Task: estimate the hybrid DFT (HSE06) result for TiSi2O6 (C2/m).
Answer: calculated band gap 5.0 eV

Task: estimate the hybrid DFT (HSE06) result for SrBiZnVO6 (Pnma).
Answer: calculated band gap 4.4 eV